Computed values

* aqueous HF–HCl etching of the Si-O bond of Si(OH)₂-O in the ring cluster Si(OH)₂O(SiH₂O) (model of strained SiO₂), associative mechanism, 3 additional explicit waters, preformed etchant complex at 1 mol/L: ωB97M-V/C-PCM//B3LYP-D4 (remark: this method missed its lab check; a structure keeps a stray imaginary mode) ΔG(separated reactants → intermediate adduct) at 25 °C -17.9 kJ mol⁻¹
* corundum (Al₂O₃), lanthanum substituting for aluminum, charge-state-specific ground-state geometry: HSE06 hybrid DFT (remark: the supercell may bias an open shell's anisotropy; not checked against measurements) sensitivity of the defect formation energy to biaxial tensile strain in the (001) plane, charge state +1, electron chemical potential at the VBM -486 meV/%, rate of change of the formation energy with uniaxial-stress tensile strain along [100], q = +1, Fermi energy at the valence band edge, lowest value over orientations -201 meV/%, strain coefficient of the formation energy (tension positive) for uniaxial loading along [100] with free lateral relaxation, most positive over orientations, charge +1, Fermi level at E_V -147 meV/%